Computed values

compound  symmetry  case  functional  remark  formation energy [eV]
Ti3Bi  C2  neutral Ti vacancy (8-fold site), 32-atom cell, Ti-rich  HSE06  doubtful: it includes the strain energy of another functional's geometry  1.21
Co<sub>2</sub>AuS<sub>4</sub>  #141  neutral V<sub>Co</sub>, 28 atoms per supercell, pure elements as reference  HSE06  doubtful: it includes the strain energy of another functional's geometry  4.58
CdZn<sub>5</sub>S<sub>5</sub>Se  #8  neutral V<sub>Zn</sub> (site 1 of 5), 36 atoms per supercell, pure elements as reference  HSE06  doubtful: it includes the strain energy of another functional's geometry  4.93
Hf<sub>2</sub>Zr<sub>4</sub>CN<sub>5</sub>  #47  neutral V<sub>Zr</sub> (site 1 of 3), 48 atoms per supercell, pure elements as reference  rev-vdW-DF2  doubtful: it includes the strain energy of another functional's geometry  4.54
Al<sub>4</sub>PAs<sub>2</sub>Sb  #38  neutral Al<sub>As</sub>, 32 atoms per supercell, pure elements as reference  vdW-DF2  doubtful: it includes the strain energy of another functional's geometry  2.72
SrCaMgPAs  #36  neutral V<sub>As</sub>, 60 atoms per supercell, pure elements as reference  LDA  doubtful: it includes the strain energy of another functional's geometry  3.93
K<sub>4</sub>ThO<sub>4</sub>  #12  neutral V<sub>K</sub> (5-fold site), 27 atoms per supercell, pure elements as reference  HSE06  doubtful: it includes the strain energy of another functional's geometry  3.19
HfZrTiPd<sub>2</sub>Ni<sub>2</sub>As<sub>4</sub>  #6  neutral V<sub>As</sub> (7-fold site), 44 atoms per supercell, pure elements as reference  PET-MAD-S 1.6 (machine-learned potential)  -  2.84
VRu<sub>4</sub>Ge<sub>3</sub>  #139  neutral v<sub>Ru</sub>, 32 atoms per supercell, pure elements as reference  PET-OMat-S (machine-learned potential)  -  0.94
2H-NbSe<sub>2</sub>  #194  neutral V<sub>Nb</sub>, 24-site supercell, μ_Se at the Se-rich limit  PET-OMAD-S (machine-learned potential)  doubtful: it includes the strain energy of another functional's geometry  2.07
Cd8S6SeTe  R3m  neutral Cd vacancy (site 7 of 8), 48-atom cell, from the pure elements  PET-MAD-S 1.6 (machine-learned potential)  -  3.94
Ag<sub>2</sub>CuSnTe<sub>4</sub>  #121  neutral H<sub>i</sub>, 32 atoms per supercell, pure elements as reference  r²SCAN  -  0.49
Sr3InO  Pmma  neutral O vacancy, 30-atom cell, from the pure elements  HSE06  doubtful: it includes the strain energy of another functional's geometry  5.29
Ta<sub>3</sub>Ti<sub>2</sub>VC<sub>6</sub>  #2  neutral N<sub>i</sub>, 24 atoms per supercell, pure elements as reference  HSE06  doubtful: it includes the strain energy of another functional's geometry  4.36
HfZrCS  #187  neutral V<sub>S</sub> (next to 6 Zr), 32 atoms per supercell, pure elements as reference  r2SCAN+SOC  -  4.53
Ga<sub>5</sub>AlAs<sub>3</sub>Sb<sub>3</sub>  #8  neutral V<sub>Ga</sub> (site 4 of 5), 36 atoms per supercell, pure elements as reference  PBEsol  -  2.60
Ta2W3MoN6  P3m1  neutral N vacancy (next to 3 Mo and 1 W), 48-atom cell, from the pure elements  OFR2  doubtful: it includes the strain energy of another functional's geometry  1.25
Ir<sub>3</sub>Ni  #47  neutral V<sub>Ni</sub>, 32-site supercell, μ_Ir at the Ir-rich limit  r2SCAN+SOC  doubtful: it includes the strain energy of another functional's geometry  1.50
Rh<sub>2</sub>PdSb  #139  neutral V<sub>Rh</sub>, 32 atoms per supercell, pure elements as reference  r²SCAN  -  0.18
Nb3W3Mo2  Immm  neutral N interstitial, 32-atom cell, from the pure elements  HSE06  doubtful: it includes the strain energy of another functional's geometry  -0.69
YbMgGe  #62  neutral V<sub>Yb</sub>, 24 atoms per supercell, pure elements as reference  PBEsol  -  2.34
SrCaZn<sub>2</sub>Si<sub>2</sub>  #164  neutral Si<sub>i</sub>, 24 atoms per supercell, pure elements as reference  HSE06  doubtful: it includes the strain energy of another functional's geometry  2.50
Ca2Cu7Al3  P2/m  neutral Ca vacancy, 24-atom cell, from the pure elements  PBEsol  -  3.09
TaW<sub>5</sub>Mo<sub>2</sub>  #55  neutral W<sub>Mo</sub>, 32 atoms per supercell, pure elements as reference  PET-OMAD-S (machine-learned potential)  -  0.05
In<sub>3</sub>GaP<sub>3</sub>As  #156  neutral V<sub>P</sub> (next to 4 In), 32 atoms per supercell, pure elements as reference  HSE06  doubtful: it includes the strain energy of another functional's geometry  2.69
Ba<sub>2</sub>WInO<sub>6</sub>  #225  neutral V<sub>O</sub>, 30 atoms per supercell, pure elements as reference  r2SCAN+D3(BJ)-ATM  doubtful: it includes the strain energy of another functional's geometry  4.65
AgF<sub>2</sub>H  #166  neutral V<sub>H</sub>, 32 atoms per supercell, pure elements as reference  PBEsol  -  2.19
ZrNi<sub>5</sub>Zn<sub>7</sub>  #5  neutral V<sub>Zn</sub> (next to 4 Ni, 9 Zn and 1 Zr), 26 atoms per supercell, pure elements as reference  SevenNet-l3i5 (machine-learned potential)  -  1.24
MoIrCo<sub>2</sub>  #123  neutral V<sub>Co</sub>, 32 atoms per supercell, pure elements as reference  r²SCAN  doubtful  1.81
Ca<sub>2</sub>NH  #227  neutral H<sub>i</sub>, 32 atoms per supercell, pure elements as reference  r2SCAN+D3(BJ)  doubtful: it includes the strain energy of another functional's geometry  0.68
AgCuHgSnTe<sub>4</sub>  #82  neutral Hg<sub>Cu</sub>, 32 atoms per supercell, pure elements as reference  PBEsol  doubtful  0.22
YScSe<sub>2</sub>  #164  neutral V<sub>Se</sub>, 36 atoms per supercell, pure elements as reference  TM  doubtful: it includes the strain energy of another functional's geometry  4.67